Calculations on C_i near the SiO₂/4H-SiC interface on the polar c-plane faces (3.3 Å into the amorphous SiO2 from interface 1, the Si face, (0001), of 4H-SiC against SiO2, bonded to 1 O + 1 Si at charge +2, bonded to 1 O + 2 Si at charge -2) with HSE (remark: one site in one model; this method missed its lab check) yield an isotropic hyperfine constant a_iso for C1̄3 on the atom carrying the most spin, charge state -1 of 51.9 MHz.